HSE06 run on wurtzite AlN in No. 186, Ca–Ge defect pair (Ca_Al–Ge_Al), charge +1, spin 1/2, about C1 symmetry, nucleus: N with 4 Al at 1.86 to 1.91 Å, 2.78 Å from the atom with the most spin finished: ¹⁴N isotropic hyperfine coupling constant = 4.06 MHz, ¹⁴N anisotropic hyperfine constant b (A∥ = a + 2b) = 3.18 MHz, ¹⁴N nuclear quadrupole coupling constant = -0.09 MHz, spin-up minus spin-down electron count in the atom's Voronoi cell = 0.055 electrons, local s-channel spin population (PAW-sphere projection) = 0.002 electrons, spin-up minus spin-down p occupation in the atom's PAW sphere = 0.041 electrons
PBEsol on HSE06 geometries run on zinc-blende BN, S–H defect pair (S_N–H_i), charge +1, spin 1/2, about Cs symmetry, nucleus: N with 4 B at 1.53 to 1.57 Å, 3.6 Å from the atom with the most spin, mean of 2 alike (remark: this charge is never the stable one) finished: ¹⁴N isotropic hyperfine coupling constant = 8.69 MHz, ¹⁴N anisotropic hyperfine constant b (A∥ = a + 2b) = 0.50 MHz, ¹⁴N nuclear quadrupole coupling constant = -0.26 MHz, spin-up minus spin-down electron count in the atom's Voronoi cell = 0.010 electrons